{"compound": "RuIr2TaSi2", "space_group": "I4mm", "method": "r2SCAN+D3(BJ)", "enthalpy of mixing ΔH_mix from the P4/mmm end members TaRu3Si2 and TaIr3Si2 [meV/atom]": -100.1}